| formula | space group | functional | density of states at the Fermi level [per eV per atom] |
|---|---|---|---|
| Ti2RhPtCu2Al2 | P-4m2 | DFT (r2SCAN) | 0.68 |
| La8RuZn2 | C2/m | DFT (r2SCAN) | 1.10 |
| LaCo2GaN | Cmcm | DFT (r2SCAN) | 0.42 |
| PdPt3Cu2 | P-3m1 | DFT (r2SCAN) | 0.78 |
| TiFe6Al6 | Immm | DFT (r2SCAN) | 0.36 |
| PdMo6Te6 (palladium molybdenum telluride) | C2 | r2SCAN+rVV10 | 0.49 |
| Y3Cu4Ge4 (yttrium copper germanide) | Immm | DFT (r2SCAN) | 0.19 |
| Sr-Au-Sn compound Sr3Au3Sn8 | C2/m | DFT (r2SCAN) | 0.33 |
| BaCuSn2 | Cmcm | DFT (r2SCAN) | 0.31 |
| YMg4Co | Pmma | DFT (r2SCAN) | 0.41 |
| CaLaRh5As2 | P4/mmm | DFT (r2SCAN) | 0.42 |
| La-Cu-Ga-Al compound La5Cu4GaAl15 | I4mm | DFT (r2SCAN) | 0.22 |